{"formula": "bixbyite In2O3", "sg": "Ia-3", "case": "Ga on In's site next to a vacancy of In, charge -1, on the In site with 6 O at 2.13 to 2.23 Å", "xc": "r2SCAN meta-GGA", "remark": "such values missed their lab check, which had only other elements", "In 3d binding energy shift relative to defect-free bulk in the initial-state approximation (single atom 2.7 Å from the defect centre) [eV]": -0.59, "In 3d binding energy shift relative to defect-free bulk in the initial-state approximation (single atom 3.0 Å from the defect centre) [eV]": -0.56, "In 3d binding energy shift relative to defect-free bulk in the initial-state approximation (single atom 4.3 Å from the defect centre) [eV]": -0.30, "In 3d binding energy shift relative to defect-free bulk in the initial-state approximation (single atom 4.4 Å from the defect centre) [eV]": -0.68, "In 3d binding energy shift relative to defect-free bulk in the initial-state approximation (single atom 4.6 Å from the defect centre) [eV]": -0.68, "In 3d binding energy shift relative to defect-free bulk in the initial-state approximation (single atom 5.1 Å from the defect centre) [eV]": -0.17}